Simulation summary

intermetallic Ta7W (Im-3m, no. 229) was studied in PBEsol, where its electronic DOS in a window of about ±0.4 eV centered on the Fermi energy equals 1.182 states/eV per atom. Within PBE, Ta substituting for Ti (site 3 of 3) in HfTi3Si3Ge (Pm) (1 in 12) is found to have an electronic DOS in a window of about ±0.4 eV centered on the Fermi energy of 0.400 states/eV per atom. Within vdW-DF-C09, Ga_Sn in tetragonal tin monoxide (under -0.75% of biaxial strain in the (001) plane, 1 in 16) is found to have an electronic DOS in a window of about ±0.4 eV centered on the Fermi energy of 0.097 states/eV per atom. Within LDA, a neutral Se vacancy (next to 3 V) in MoVS2Se2 (P3m1) (24-atom cell) is found to have an electronic DOS in a window of about ±0.4 eV centered on the Fermi energy of 0.275 states/eV per atom, a total spin magnetic moment of the cell of 0.002 μB and a maximum atom-resolved spin moment of 0.002 μB. Within vdW-DF-cx, Te_Sn^{0} in SnWS2TeSe (P3m1, no. 156) (24-atom cell) is found to have an electronic DOS in a window of about ±0.4 eV centered on the Fermi energy of 0.194 states/eV per atom. Within SCAN, Zr_Na (next to 4 Al, 4 Ge, 4 Na and 1 Si) in Na2Al2SiGe (P4mm, no. 99) (1 in 8) is found to have an electronic DOS in a window of about ±0.4 eV centered on the Fermi energy of 0.293 states/eV per atom. Within PW91, Ca_Sr in SrPtSi (strontium platinum silicide) (P2_13, no. 198) (25% Ca) is found to have an electronic DOS in a window of about ±0.4 eV centered on the Fermi energy of 0.272 states/eV per atom. orthorhombic tungsten ditelluride was studied in PBEsol, where its electronic DOS in a window of about ±0.4 eV centered on the Fermi energy equals 0.275 states/eV per atom.